First-principles data

HSE06@PBE gives SbCl3 (R-3, no. 148) a calculated band gap E_g of 4.37 eV.